Computed values

hydroxylated α-cristobalite SiO₂(101) (single silanols, 4.9 OH/nm²), C atom (in a molecule with no bond to the surface; bonded to H, 2 C and Ru; one of 5 alike) of intact adsorbed (2,4-dimethylpentadienyl)(ethylcyclopentadienyl)ruthenium, 0.61 nm⁻² coverage by r²SCAN ΔSCF on r²SCAN+rVV10 geometries (remark: its lab check passed, but had no case like this) => core-level C 1s binding energy (from the vacuum level of the adsorbate-free surface, calibrated to one measured line) 290.21 eV
hydroxylated m-HfO₂(-111) with terminal and bridging OH coverages of 2.3 and 2.3 nm⁻², C atom (bonded to 2 H, C and P) of intact adsorbed BuPO3H2, 0.76 nm⁻² coverage by r²SCAN ΔSCF on r²SCAN+rVV10 geometries (remark: its lab check passed, but had no case like this; at best metastable, as a reacted form is lower) => core-level C 1s binding energy (from the vacuum level of the adsorbate-free surface, calibrated to one measured line) 290.20 eV
gaseous pentamethylcyclopentadiene (C5Me5H), C atom (bonded to 3 C; C-C 1.35 to 1.49 Å; one of 2 alike), isolated, in vacuum by r²SCAN ΔSCF on r²SCAN+rVV10 geometries => core-level C 1s binding energy (from the vacuum level, calibrated to one measured line) 289.59 eV, core-level C 1s binding-energy shift (relative to C bonded to 4 H in gaseous CH4) -1.26 eV, initial-state part of the C 1s shift (relative to C bonded to 4 H in gaseous CH4) 0.30 eV, final-state (screening) part of the C 1s shift (relative to C bonded to 4 H in gaseous CH4) -1.56 eV
fully oxygen-covered TiN(111), with the O adatoms extending the N sublattice and a third of them carrying H, C atom (in C4H12N, which has no bond to the surface; bonded to 3 H and C) of reacted BuNH2 (turned into C4H12N (with H from the slab, with no bond to the surface)), 1.08 nm⁻² coverage by PBEsol ΔSCF on r²SCAN+rVV10 geometries (remark: its lab check passed, but had no case like this; an idealized termination; other products may be lower; the hole is probably overscreened in this small cell; a charge-transfer final state, so the main line may lie higher) => core-level C 1s binding energy (from the Fermi level, calibrated to one measured line) 286.16 eV
OH-terminated amorphous InGaZnO₄ (6.9 OH nm⁻²), C atom (bonded to 3 H and N; C-N 1.46 Å) of intact adsorbed ZrCp(NMe2)3, 0.86 nm⁻² coverage by PBEsol ΔSCF on r²SCAN+rVV10 geometries (remark: its lab check passed, but had no case like this; one small patch, and a learned potential made the glass; the surface is metastable, as it has a lower form; at best metastable, as a reacted form is lower) => core-level C 1s binding energy (from the vacuum level of the adsorbate-free surface, calibrated to one measured line) 289.45 eV
bare Mo(110) slab, C atom (bonded to 2 H and 2 C; one of 2 alike) of intact adsorbed 3-hexyne, 0.89 nm⁻² coverage by RPBE ΔSCF on r²SCAN+rVV10 geometries (remark: its lab check passed, but had no case like this) => core-level C 1s binding energy (from the Fermi level, calibrated to one measured line) 284.88 eV
gaseous tris(tert-butoxo)bismuth (Bi(OtBu)3), C atom (bonded to 3 H and C; one of 9 alike), isolated, in vacuum by HSE06 ΔSCF on r²SCAN+rVV10 geometries (remark: its lab check passed, but lacked some of these elements) => core-level C 1s binding energy (from the vacuum level, calibrated to one measured line) 290.01 eV, core-level C 1s binding-energy shift (relative to C bonded to 4 H in gaseous CH4) -0.83 eV
gaseous tetrakis(ethylmethylamido)titanium (Ti(NEtMe)4), C atom (bonded to 3 H and N; one of 4 alike), isolated molecule by r²SCAN ΔSCF on r²SCAN+rVV10 geometries => core-level C 1s binding energy (from the vacuum level, calibrated to one measured line) 290.64 eV, core-level C 1s binding-energy shift (relative to C bonded to 4 H in gaseous CH4) -0.20 eV, initial-state part of the C 1s shift (relative to C bonded to 4 H in gaseous CH4) 0.87 eV, final-state (screening) part of the C 1s shift (relative to C bonded to 4 H in gaseous CH4) -1.07 eV